Q: What does HSE06 hybrid DFT give for tetragonal ScTi2Ru3 (110) (space group P4/mmm, no. 123) (8.7 Å film)?
A: The theoretical electronic band gap is 0.00 eV.

Q: What does HSE06 hybrid DFT give for a slab cut parallel to the (010) plane of InSn5 (about 14 Å thick ({110} on the underlying tetragonal axes), with Pb for the outermost Sn)?
A: The E_vac − EF is 3.63 eV.

Task: estimate the r2SCAN meta-GGA result for tetragonal CdZn4SSe4 (100) (space group I-4m2, no. 119) (4.0 Å film).
Answer: electron affinity (EA) 3.28 eV

Task: estimate the r2SCAN meta-GGA result for Ag substituting for Cu in LaCu2O4 (space group I41/a) (1 in 8) (remark: doubtful: the cells may differ in a second way, such as a distortion that only some of them made, so their differences needn't come from the stated change).
Answer: average DOS within approximately ±0.4 eV of the Fermi level 0.147 states/eV per atom, near-EF spin polarization 61.61 % and largest on-site spin moment 0.562 μB

Q: What does DFT-LDA give for tetragonal Y2ZrSb3 (001) (space group I4/mmm, no. 139) (9.0 Å film)?
A: The E_vac − EF is 3.58 eV.

Task: estimate the DFT (PBEsol) result for neutral interstitial F (F_i) in trigonal Rb2NaRhBr6 (space group P-3m1, no. 164) (30-atom cell).
Answer: total spin magnetic moment of the cell 1 μB and largest on-site spin moment 0.234 μB

Q: What does optPBE-vdW give for C substituting for Si in Ti5Si3 (space group P63/mcm) (5.56% C)?
A: The average DOS within approximately ±0.4 eV of the Fermi level is 0.752 states/eV per atom.

Task: estimate the HSEsol result for a neutral Fe vacancy defect (Vac_Fe) in trigonal Ba3Fe2BiO9 (space group P-3m1, no. 164) (30-atom cell).
Answer: total spin magnetic moment of the cell 10 μB and largest on-site spin moment 3.711 μB

Task: estimate the DFT (PBEsol) result for a slab cut parallel to the (100) plane of NbNi8 (about 11 Å thick ({110} on the underlying cubic axes), with Cu for the outermost Ni).
Answer: average nearest-neighbor distance 2.451 Å, thickness t measured between outermost atomic centres 10.17 Å and nearest-neighbour distance from a substitution site to the rest of the slab 2.406 Å

Task: estimate the DFT-LDA result for monoclinic PbCd2SeTe2 (010) (space group Cm, no. 8) (9.0 Å film).
Answer: electron affinity (EA) 3.87 eV

Q: What does r2SCAN meta-GGA give for N substituting for O in Sr3AlO (space group Pm-3m) (1 in 8)?
A: The average DOS within approximately ±0.4 eV of the Fermi level is 0.682 states/eV per atom.

Q: What does r2SCAN meta-GGA give for monoclinic Pb2Ge8SeS3Te6 (space group Cm, no. 8)?
A: The cell volume per atom is 26.9 Å^3/atom.

Task: estimate the HSE06 hybrid DFT result for a neutral Al antisite on the Si site (Al_Si) in orthorhombic Ca4Al3Si (space group Pmm2, no. 25) (32-atom cell, from the pure elements) (remark: doubtful: it includes the strain energy of another functional's geometry).
Answer: ΔEf 0.77 eV

Q: What does HSE06 hybrid DFT give for LaBiO3 (space group R-3)?
A: The E_form is -2.36 eV atom⁻¹.

Task: estimate the SevenNet-0 (machine-learned potential) result for a neutral Co vacancy defect (Vac_Co) (10-fold site) in hexagonal CaCo6Sb4 (space group P-6m2, no. 187) (33-atom cell, from the pure elements).
Answer: ΔEf -0.01 eV

Task: estimate the DFT-LDA result for ScNiAl2 (space group Cmcm).
Answer: average DOS within approximately ±0.2 eV of the Fermi level 0.440 states/eV per atom

Task: estimate the HSE06 hybrid DFT result for As replacing P (As_P) in tetragonal CrNi5P (space group P4/mmm, no. 123) (1 in 4).
Answer: total spin magnetic moment of the cell 13.19 μB and largest on-site spin moment 3.184 μB

Task: estimate the r2SCAN-L result for Ir6SnGe (space group I-42m) (remark: doubtful: it includes the strain energy of another functional's geometry).
Answer: Ir3Ge–Ir3Sn mixing energy (I4/mcm endmembers as reference) 26.61 meV per atom

Task: estimate the HSE06 hybrid DFT result for Bi substituting for In (6-fold site) in Pt2In3 (space group P-3m1) (1 in 18) (remark: doubtful: it includes the strain energy of another functional's geometry).
Answer: substitution energy 1.51 eV

Task: estimate the B3PW91 result for pseudolyonsite (Cu3V2O8) (remark: not the ground state; doubtful).
Answer: theoretical largest gap near EF 2.589 eV
As measured, Cu3V2O8 (phase not stated) has a band gap of 2.0 eV (indirect).

Q: What does r2SCAN meta-GGA give for V2Se3 (space group P21/m)?
A: The B0 is 48 GPa.

Q: What does HISS give for the (010) surface of Na2AuCoO4 (space group Amm2) (5.4 Å film) (remark: not the ground state)?
A: The theoretical electronic band gap is 3.02 eV.

Q: What does DFT (PBEsol) give for In2B2As3Sb (space group Cm)?
A: The theoretical electronic band gap is 0.00 eV.

Q: What does r2SCAN meta-GGA give for orthorhombic Ti3Ru2NiGa2Al (space group Amm2, no. 38)?
A: The E_form is -0.62 eV atom⁻¹.